crystal & symmetry & method & result \\
\hline
PtIrO$_{4}$ & #65 & r2SCAN meta-GGA & average QTAIM charge of Pt 1.71 e; average QTAIM charge of Ir 1.89 e; average QTAIM charge of O -0.90 e \\
GaHfMoO$_{6}$ & #102 & HSE06 hybrid DFT & largest absolute integrated magnetization in any Mo atomic sphere 0.53 Bohr magnetons \\
In$_{2}$NpCl$_{4}$F$_{2}$ & #12 & r2SCAN+rVV10 & volume per atom 25.1 Å³/atom \\
K$_{2}$U$_{3}$O$_{8}$(SeO$_{3}$)$_{2}$ & #2 & r2SCAN meta-GGA & energy above the ground-state hull 0.0 meV/atom; atomisation energy per atom 5.50 eV per atom; ρ 5.36 g/cm^3; ΔE$_{f}$ with SOC -2.522 eV per atom \\
Ca$_{2}$AgGa$_{3}$ & #69 & r2SCAN meta-GGA & σ$_{abs}$/V for a small spherical nanoparticle in water at λ = 400–700 nm 25 μm²/μm³; σ$_{abs}$/V for a small spherical nanoparticle in water at λ = 700–1350 nm 4.9 μm²/μm³ \\
Ba$_{3}$CaFe$_{2}$O$_{9}$ & #194 & r2SCAN+U & net spin moment 0.00 μ_B/atom \\
Li2W(PO4)2 & P21/c & r2SCAN+U shifted to the HSE06 gap & refractive index in the long-wavelength limit 1.77; clamped-ion dielectric permittivity ε(∞) 3.13; n(589 nm) 1.86; long-wavelength refractive-index anisotropy 0.057; birefringence Δn at 589 nm 0.051; direct absorption edge (α = 1 μm⁻¹) 2.15 eV \\
La$_{2}$AgAu$_{3}$Si$_{4}$ & #115 & r2SCAN meta-GGA & σ$_{abs}$/V for a small spherical nanoparticle in water at λ = 400–700 nm 14 μm²/μm³; σ$_{abs}$/V for a small spherical nanoparticle in water at λ = 700–1350 nm 6.6 μm²/μm³ \\
Sn$_{3}$TeSe$_{8}$ & #166 & r2SCAN+rVV10 & ω$_{p}$ 0.37 eV; √⟨v_F²⟩ 1.96 ×10⁵ m/s; electrical resistivity times electron MFP 771 ×10⁻¹⁶ Ω m²; lowest plasma frequency ω$_{p}$ 0.31 eV; maximum plasma frequency 0.40 eV; ρλ product along the best axis 668 ×10⁻¹⁶ Ω m² \\
Ti$_{3}$WB$_{4}$ & #6 & r2SCAN meta-GGA & average QTAIM charge of Ti 1.40 e; average QTAIM charge of W 0.45 e; average QTAIM charge of B -1.16 e \\
IrPd$_{2}$Al$_{2}$ & #65 & r2SCAN meta-GGA & volume per atom 14.4 Å³/atom \\
La$_{4}$Ag$_{3}$Au & #123 & r2SCAN meta-GGA & ε″ (interband, 3 eV) 6.1; ε″ (interband, 5 eV) 7.1 \\
BaEuPBr & #160 & r2SCAN+rVV10 & average QTAIM charge of Ba 1.33 e; average QTAIM charge of Eu 1.42 e; average QTAIM charge of P -1.89 e; average QTAIM charge of Br -0.86 e \\
MgCo$_{5}$(P$_{2}$O$_{7}$)$_{4}$ & #2 & r2SCAN+U & elastic tensor component C$_{44}$ 31.0 GPa; elastic tensor component C$_{55}$ 19.8 GPa; elastic tensor component C$_{66}$ 28.4 GPa; elastic tensor component C$_{14}$ -8.7 GPa; elastic tensor component C$_{15}$ 4.7 GPa; elastic tensor component C$_{16}$ 5.7 GPa \\
CoBe$_{12}$ & #139 & r2SCAN meta-GGA & ε″ (interband, 0.5 eV) 18; ε″ (interband, 0.75 eV) 22; ε″ (interband, 1 eV) 31; ε″ (interband, 1.25 eV) 31; ε″ (interband, 1.5 eV) 25; ε″ (interband, 2 eV) 18 \\
weberite Na$_{2}$CuGaF$_{7}$ & - & r2SCAN meta-GGA & calculated E$_{g}$ (direct) 1.25 eV \\